chromium mononitride (CrN) (Fm-3m, cubic), cell parameters taken from NbN / DFT-LDA / total magnetic moment per atom 1.3 μ_B/atom
Ni₂AgAl (Fm-3m, cubic), cell parameters taken from Ni₂GaAl / PBEsol+SOC / total magnetic moment per atom 0.0 μ_B/atom
Zr₂Co₁₂AlSn₁₁ (P-6m2, hexagonal) / DFT (PBE) / total magnetic moment per atom 0.0 μ_B/atom
Fe₂CoNi (P2/m, monoclinic) / DFT-LDA / total magnetic moment per atom 1.8 μ_B/atom